Simulation summary

Ca<sub>8</sub>PtZn<sub>2</sub> (Cm) was studied in r²SCAN, where its formation energy equals -0.26 eV per atom. Ba<sub>6</sub>Au<sub>3</sub>Bi (P2<sub>1</sub>/m) was studied in r²SCAN, where its formation energy equals -0.76 eV per atom. Within r²SCAN, Rb<sub>2</sub>CaPd<sub>3</sub>F<sub>12</sub> (C2/m) is found to have a formation energy of -2.30 eV per atom. Within r²SCAN, Zr<sub>5</sub>In<sub>3</sub>B (P6<sub>3</sub>/mcm) is found to have a formation energy of -0.51 eV per atom. Fe<sub>2</sub>Rh<sub>3</sub>Pt<sub>4</sub> (C2/m) was studied in r²SCAN, where its formation energy equals -0.19 eV per atom. Within r²SCAN+U, wolframite-type MnReO<sub>4</sub> (P2/c) is found to have a formation energy of -1.93 eV per atom. AcNiSbH (P3m1) was studied in r²SCAN, where its formation energy equals -0.84 eV per atom. Ba2In (Pnma) was studied in r²SCAN, where its formation energy equals -0.43 eV per atom. Within r²SCAN, NaPdAuO<sub>4</sub> (Imma) is found to have a formation energy of -0.63 eV per atom. Within r²SCAN, WFe<sub>5</sub>Al<sub>2</sub> (I4/mmm) is found to have a formation energy of -0.03 eV per atom. Within r²SCAN, FeAu<sub>8</sub> (I4/mmm) is found to have a formation energy of 0.04 eV per atom. CuScSn<sub>2</sub>S<sub>5</sub> (Cmc2<sub>1</sub>) was studied in r²SCAN, where its formation energy equals -0.87 eV per atom. K<sub>2</sub>V<sub>3</sub>MoF<sub>12</sub> (R-3m) was studied in r²SCAN+U, where its formation energy equals -3.03 eV per atom. Li8MnO6 (R-3) was studied in r²SCAN+U, where its formation energy equals -2.07 eV per atom. Within r²SCAN+rVV10, LiCu5I6 (P3m1) is found to have a formation energy of -0.36 eV per atom. Yb<sub>2</sub>MgRuO<sub>6</sub> (R-3) was studied in r²SCAN, where its formation energy equals -2.63 eV per atom. Within r²SCAN, Nd<sub>4</sub>MgRu (F-43m) is found to have a formation energy of -0.20 eV per atom. Within r²SCAN+rVV10, K<sub>2</sub>Cu<sub>2</sub>ZrTe<sub>4</sub> (C222) is found to have a formation energy of -0.85 eV per atom. Li<sub>3</sub>Ni<sub>2</sub>CoO<sub>6</sub> (C2/m) was studied in r²SCAN+U, where its formation energy equals -1.56 eV per atom. Within r²SCAN, ScAg2Zn6 (Immm) is found to have a formation energy of -0.11 eV per atom. SrPdAgSn2 (I-4m2) was studied in r²SCAN, where its formation energy equals -0.53 eV per atom. Within r²SCAN, La2PdAu (Pmc21) is found to have a formation energy of -0.87 eV per atom. Within r²SCAN, Na<sub>3</sub>Sc<sub>3</sub>ZrSe<sub>8</sub> (R-3m) is found to have a formation energy of -1.79 eV per atom. TaMn<sub>2</sub>FeC (P4/mmm) was studied in r²SCAN, where its formation energy equals 0.01 eV per atom. Within r²SCAN, AgGa (Pmmn) is found to have a formation energy of 0.02 eV per atom. gallium bismuthide (GaBi) (Fm-3m) was studied in r²SCAN+rVV10, where its formation energy equals 0.14 eV per atom. Within r²SCAN+rVV10, RbLa<sub>2</sub>Cl<sub>8</sub> (Cmmm) is found to have a formation energy of -2.48 eV per atom. Pd2InGa (P21) was studied in r²SCAN, where its formation energy equals -0.58 eV per atom. Within r²SCAN, YZrCo2 (P4/mmm) is found to have a formation energy of -0.23 eV per atom. Within r²SCAN, Y<sub>2</sub>Ir<sub>3</sub>Al<sub>9</sub> (Cmcm) is found to have a formation energy of -0.94 eV per atom. LuCuOS (P4/nmm) was studied in r²SCAN, where its formation energy equals -2.18 eV per atom. Hf2CrB6 (P6/mmm) was studied in r²SCAN, where its formation energy equals -0.77 eV per atom.